Calculated properties

| formula | space group | system | theory | remark | result |
|---|---|---|---|---|---|
| CsTaSBr4 | No. 5 | (1 0 0) surface, t_film = 16.9 Å | hybrid DFT (HSE06) | - | electron affinity χ 4.29 eV |
| PtPd | P-6m2 | (11-20) surface, 6.8 Å film | DFT (r2SCAN) | doubtful | density of states within about 0.2 eV of the Fermi energy 1.784 states/eV per atom |